Calculated properties

* GaAlNP (Pmm2), neutral P antisite on the N site, -0.5% biaxial strain in the (001) plane ({001} in the parent tetragonal cell), 32-atom supercell: GGA-PBE mean outward NN displacement Δr around the defect 0.321 angstrom, maximum change in position of a host atom 0.377 angstrom
* calcite-type gallium orthoborate (R3̄c), neutral O vacancy, 40-atom supercell: GGA-PBE mean outward NN displacement Δr around the defect -0.091 angstrom, maximum change in position of a host atom 0.463 angstrom
* LiNbO3-type lithium metatantalate, neutral Ta vacancy, 40-atom supercell: GGA-PBE mean outward NN displacement Δr around the defect 0.287 angstrom, maximum change in position of a host atom 0.780 angstrom
* wurtzite aluminium phosphide, neutral Al vacancy, 36-atom supercell: GGA-PBEsol mean outward NN displacement Δr around the defect -0.090 angstrom, maximum change in position of a host atom 0.102 angstrom